Computed values

* a Si dangling bond (backed by three Si) near the interface of HfO2 on Si(001), 0.6 Å into the Si from interface 1, the upper (001) face of Si against HfO2, total charge +1, reaction: Si-H + H in a bond of the channel → bare Si + H2: HISS (remark: one path at one site in one model; the same calculation in HSE06 missed its lab check) initial-state energy relative to the isolated neutral dangling bond, gas-phase H2 and a hole at the Si valence-band maximum -0.89 eV, relative energy of the transition state (zero: isolated neutral dangling bond + gaseous H2 + hole at the top of the Si valence band) 1.97 eV, E_FS relative to isolated DB⁰ + H2(g) + h⁺ at the Si VBM -0.11 eV
* the reaction NCCHO* → HCO* + CN* on Cu(111): rev-vdW-DF2 length of the breaking C-C bond at the TS 1.92 angstrom, imaginary frequency of the transition state (magnitude, rigid slab) 402 cm^-1, net Bader charge on the adsorbate in the activated complex -0.87 e, ΔE_ZPE‡ for the forward reaction -0.06 eV
* InGaZnO4 (amorphous, quench rate = 3 K/ps), O atom (bonded to 2 In and 1 Ga at 1.83 to 2.12 Å), quenched sample no. 7, free of defects: HSE06 on r2SCAN geometries (remark: such values missed their lab check; a learned potential made the glass) ¹⁷O quadrupolar coupling constant C_Q 5.50 MHz
* amorphous oxide with a metal composition of In:Ga:Zn = 1:1:2, Zn atom (with a share of the trapped electrons; neighbours O at 1.96, 2.01 and 2.10 Å; nearest metal In at 2.75 Å; 1.94 Å from the defect) at an O vacancy holding one H (charge -1; as H on metal; the missing O was bonded to 2 In and 2 Zn; nearest metals In at 1.7 Å, Zn at 1.9 Å, Zn at 2.0 Å, Zn at 2.6 Å and Zn at 3.3 Å): LAK on r2SCAN geometries (remark: such values missed their lab check; a learned potential made the glass; it may ionize in a larger cell; metals trap two of the electrons, and in HSE06 such forms are almost never as stable as charge +1; includes a lasting rearrangement of the glass) ⁶⁷Zn NMR quadrupolar coupling parameter C_Q 14.1 MHz, EFG asymmetry parameter η 0.69
* Ce-doped tetragonal HfO2 (P42/nmc) with 25% of the cation sites substituted, fully relaxed, single Hf24Ce8O64 SQS: r2SCAN+rVV10 (remark: the tetragonal cell is distorted, and is tetragonal only on average) smallest of the three pseudocubic lattice parameters 5.154 angstrom, intermediate-length cell edge in the pseudocubic setting 5.155 angstrom, longest pseudocubic axis 5.271 angstrom
* α-cristobalite SiO2(101) surface with 4.9 single silanol groups per nm², gain peak (mostly the symmetric C-H stretch of CH3 bonded to N) in the infrared difference spectrum (after less before, reacting groups only, field normal to the surface, 20 cm-1 line width) of the step O-H* + SiMe2(NMe2)2 → O-SiMe2(NMe2)* + HNMe2, in-plane cell area of 1.6 nm²: r2SCAN+rVV10 (remark: not checked against measurements; the product may have lower forms) gain in integrated IR intensity per cell, taken as that of one line of matching height 30 km/mol
* near-interface V_O, SiO2 on the polar faces of GaN, SiO2/GaN interface #2 (N-polar, (000-1)), 4.1 Å on the amorphous SiO2 side, bonded to 2 Si: HSE06 (remark: one site in one model) total spin moment in charge state +2 0.00 μB, shortest distance between Si atoms on opposite sides of the vacancy, charge state +2 3.83 angstrom
* Hf-site W in amorphous Hf41Si11N48, averaged over sites: RPBE on r2SCAN geometries (remark: not checked against measurements; a learned potential made the glass; sites were chosen for an easy hop of the host's atom) binding energy to a neighboring Hf vacancy (positive = attractive) -0.28 eV
* elementary step Rh(CH2CHCH2)2* → Rh(CH2CHCH2)(CH2CCH2)* + H* on the Si-terminated (011) surface of MnP-type RhSi (axes b < a < c): r2SCAN+rVV10//rev-vdW-DF2 (remark: this method puts whole depositions too far uphill) energy change of the surface reaction, each species adsorbed on its own -0.09 eV
* bare r-SnO2(110) (r = rutile), reaction Sn(acac)4* + 4 H* (on O) → Sn vacancy holding 4 H + Sn(acac)4(g) at a top Sn atom (originally bonded to 5 O), surface area of 1.29 nm² per cell: RPBE//r2SCAN+rVV10 (remark: not checked against measurements; a state may be metastable; crowded by its periodic images; sensitive to the slab's thickness) energy cost of releasing the etch product from the surface into the gas phase -0.44 eV
* the reaction SiClI* → SiCl* + I* on Si-terminated NiSi2(111): rev-vdW-DF2 (remark: not checked against measurements) energy change of the surface reaction, each species adsorbed on its own -0.21 eV
* elementary step H2O* + O* → 2OH* on CoAl(110) with mixed Al/Co termination: harmonic transition-state theory on rev-vdW-DF2 (remark: this method missed its lab check on barriers) log10 of the reverse reaction rate per site in s⁻¹ at unit coverages and 300 °C 9.9
* wurtzite ZnO (P63mc), Ag on Zn's site, net spin 1 μB at charge 0 and 0 μB at charge -1: DD-r2SCAN (remark: such values missed their lab check) vertical emission energy for radiative electron capture at charge state 0 1.01 eV, optical ionization energy (vertical) for electron detrapping from charge -1 2.58 eV, vertical optical emission energy, defect to valence band, charge -1 before capture 0.77 eV, vertical valence-band-to-defect transition energy, initial charge 0 2.34 eV
* asymmetric 51.7° grain boundary (6 -8 5)/(2 0 -1) (Σ25) in CsCl-type NiAl: RPBE (remark: not checked against measurements; may depend on the cell's size) specific grain boundary energy 1 J/m2
* gaseous Se(OMe)2, name: dimethoxoselenium: ωB97M-V without VV10//ωB97X-D3(BJ) (remark: not checked against measurements) isotropic static electronic polarizability 9.49 Å³
* monoclinic (P21/c) HfO2 where Nb occupies 6.25% of the cation sites and N occupies 3.12% of the anion sites, fully relaxed, single Hf30Nb2O62N2 SQS: r2SCAN+rVV10 effective CN of N 3.5, mean bond length around N 2.103 angstrom